Calculated properties

ZB gallium(III) arsenide, Te_{As}–Cu_{Ga} complex, charge -1, atom: As with 1 Cu at 2.34 Å and 3 Ga at 2.42 Å, 2.3 Å from the defect by PBEsol ΔSCF on r2SCAN geometries (remark: such values missed their lab check; one k-point can split like atoms by about 0.3 eV) → core-level As 3d binding-energy shift (relative to the perfect crystal) -0.62 eV